- Ba2SrCa7Cd2 [I4mm]: rev-vdW-DF2 computed energy band gap 0.00 eV
- AlAuLaPt [R3m]: HSE computed energy band gap 0.00 eV